## OH-terminated α-cristobalite SiO2(101) (4.9 single silanols/nm²), etch step (*CH2)(*O)2SiF + H(g) → (*O)2SiHF + *CH2• (H• breaking the Si-C back bond, from the Si side; CH2 in place of one of the site's O neighbours), simulation cell with a 1.63 nm² cross-section parallel to the surface
HSE06-D3(BJ)//r2SCAN+rVV10 results
remark: not checked against measurements
adsorption energy before reaction (negative if bound): -0.03 eV
reaction energy (from the separated reactants to the product): 0.50 eV

## H-covered Si(100)-(2×1) at 1 ML (one H per dimer atom), reaction Si-H* + Hf(NEtMe)4 → Si-NEtMe* + HfH(NEtMe)3 (ligand's swap with surface hydrogen), cell cross-section 1.18 nm² parallel to the surface
r2SCAN+rVV10 results
remark: not checked against measurements
adsorption energy before reaction (negative if bound): -0.83 eV
reaction energy (from the separated reactants to the separated products): 0.43 eV
reaction energy (from the separated reactants to the adsorbed products, before desorption): -0.42 eV
desorption energy of the gaseous product: 0.85 eV